DFT results

[r²SCAN+rVV10] one H atom on free-standing graphene with a divacancy rebuilt as three pentagons and three heptagons, at the transition state for passing through (remark: bonds of the sheet break open): highest harmonic wavenumber of the guest with the sheet frozen = 2536 cm-1, 2nd highest harmonic vibrational frequency of the guest (sheet fixed) = 1517 cm-1, 3rd highest guest frequency from a partial Hessian with the sheet frozen, negative if imaginary = -883 cm-1
[r²SCAN+rVV10] one B atom on free-standing monolayer h-BN with a four-atom hole (one N and its three neighbours) whose 6 rim atoms are replaced by O, at the transition state for permeation (remark: the top is that of leaving the landing site, not of the opening itself; changing places with one of the sheet's atoms may be far easier): highest harmonic wavenumber of the guest with the sheet frozen = 125 cm-1, 2nd highest harmonic vibrational frequency of the guest (sheet fixed) = 112 cm-1, 3rd highest guest frequency from a partial Hessian with the sheet frozen, negative if imaginary = -100 cm-1